Simulation summary

Calculations on a surface Rh atom (bonded to 9 Rh, and to Pt of the adsorbate; level with the adsorbate-free surface's top heavy atom; one of 2 alike) beside intact adsorbed Pt(MeCp)Me3 on uncovered (111) face of rhodium (coverage 1.01 per nm²) with RPBE ΔSCF on r²SCAN+rVV10 geometries (remark: its lab check passed, but had no case like this; partly dissociated, with a bond stretched by over 18%) yield a core-level Rh 3d5/2 binding energy (from the Fermi level, calibrated to one measured line) of 306.73 eV and a core-level Rh 3d5/2 binding-energy shift (relative to the substrate's own line) of -0.49 eV.

Calculations on the dissociation of aqueous [Zr(C₆H₆O₇)(H₂O)₅]²⁺ into [Zr(C₆H₅O₇)(H₂O)₅]⁺ and H⁺ (ligand, in any protonation state: citrate) with PBE0-D3(BJ)/SMD//B3LYP-D4 with no outer waters and a literature proton hydration energy (remark: the same calculation in ωB97M-V/SMD missed its lab check; the method's mean absolute error on like measurements is 4.1 log units) yield a pKa at 25 °C of -2.1.

Calculations on a Si dangling bond (backed by one Ge, one O and one Si) near the interface of SiO2 on Si0.5Ge0.5(001) strained to Si (0.7 Å into the Si0.5Ge0.5 from interface 2, total charge 0, reaction: Si• + HF → Si-F + H) with r²SCAN+rVV10 (remark: one path at one site in one model; the released atom ends up bonded, not free; an end point may not be fully relaxed; the path dips below its start; not checked against measurements) yield an energy of the initial state relative to the neutral dangling bond alone and HF in the gas of 0.13 eV.

Calculations on cubic PtAl₂ in Fm3̄m, #225 (fluorite-type structure, in shear on (001) along [110], other stresses relaxed) with r2SCAN meta-GGA (remark: past the first instability in r2SCAN) yield a strain normal to the plane (at 10.5% shear strain) of -1.2 %, a strain normal to the plane (at 14% shear strain) of -2.2 %, a strain normal to the plane (at 17.5% shear strain) of -3.6 %, a strain normal to the plane (at 21% shear strain) of -5.2 %, a strain normal to the plane (at 24.5% shear strain) of -6.9 % and a strain normal to the plane (at 28% shear strain) of -8.6 %.

With r2SCAN meta-GGA, we obtain for substitutional Ru on the Cu sublattice at the Al-terminated θ-CuAl₂(001)/TiN(001) coincidence interface (one solute atom per 0.72 nm², matched at 1:4 surface cells, rotated by 0°, TiN strained by 0.3% and 0.3%) (remark: not checked against measurements; an idealized interface, with no sites tried inside the TiN) a segregation energy from a substitutional site in bulk CuAl2 (negative if bound) (most stable site) of -0.92 eV.

Calculations on the aqueous oxidation of the Si-P bond of SiH2(OH)-PH2 (a cluster model of phosphorus-doped silicon) by H2O2 with HF (3 further explicit waters, etchant at 1 mol/L, its parts already together, multistep oxidation) with ωB97M-V/SMD//B3LYP-D4 (remark: this method missed its lab check) yield a gas-phase electronic part of the Gibbs energy barrier at 25 °C of 35.8 kJ/mol, a continuum solvation part of the Gibbs energy barrier at 25 °C of 16.6 kJ/mol, a zero-point part of the Gibbs energy barrier at 25 °C of -2.4 kJ/mol, a thermal enthalpy part of the Gibbs energy barrier at 25 °C of 3.1 kJ/mol and an entropic (-TΔS) part of the Gibbs energy barrier at 25 °C of 42.8 kJ/mol.

Calculations on a Ga atom (bonded to 4 O; 3.10 Å from the defect) at interstitial H (charge -1; as H on metal; nearest metals Ga at 1.8 Å, In at 1.9 Å, Ga at 3.1 Å, Ga at 3.3 Å and Ga at 3.3 Å) in In-Ga-Zn oxide (amorphous, 1:3:2 metal atomic ratio) with HSE06 on r²SCAN geometries (remark: such values missed their lab check; a learned potential made the glass; usually not the lowest form at this charge; includes a lasting rearrangement of the glass) yield a quadrupole coupling C_Q of ⁷¹Ga of -24.4 MHz.

Calculations on a Feᵢ center in β-Si₃N₄ (in its lowest form at each charge) with HSE06 hybrid DFT (remark: the supercell may bias an open shell's anisotropy; not checked against measurements) yield a slope of the formation energy with tensile biaxial strain in the (001) plane (charge +2, Fermi level at the valence band top) of -85 meV/%, a slope of the formation energy with tensile strain under uniaxial stress along [100] (charge +2, Fermi level at the valence band top, minimum over orientations) of -31 meV/% and a slope of the formation energy with tensile strain under uniaxial stress along [100] (charge +2, Fermi level at the valence band top, maximum over orientations) of -15 meV/%.